Computed values

alpha-GaN, Fe$_\text{i}$, charge +1, spin 3/2, about C3v symmetry, nucleus: Ga with 4 N at 1.92 to 2.01 Å and 1 Fe at 2.53 Å, 2.53 Å from the atom with the most spin, mean of 3 alike by r2SCAN on HSE06 geometries (remark: the isotropic part lacks core polarization; in a test radical the isotropic part was over 25% off the all-electron value) -> gallium-69 contact hyperfine constant -3.66 MHz, anisotropic part (A∥ − a$_{iso}$)/2 of the ⁶⁹Ga hyperfine interaction -0.58 MHz